First-principles data

crystal & system & theory & remark & Fermi level above E$_V$ at which the stable charge state changes between 0 and -1, for a hydrostatic volume change of -1.5% [eV] & charge transition level ε(0/-1) relative to the VBM at -2% biaxial strain in the (001) plane, most favorable defect orientation [eV] & charge transition level ε(0/-1) relative to the VBM at +2% biaxial strain in the (001) plane, most favorable defect orientation [eV] & CTL (0/-1) from the valence band edge at -1% strain, [110] uniaxial loading, most favourable orientation [eV] & CTL (0/-1) from the valence band edge at +1% strain, [110] uniaxial loading, most favourable orientation [eV] \\
\hline
3C-SiC & rhodium-on-silicon substitution, in its lowest form at each charge & HSE06 hybrid DFT & the spin is unsure; a charge isn't stable at this strain; not checked against measurements & 2.218 & 2.206 & 1.932 & 2.144 & 2.153 \\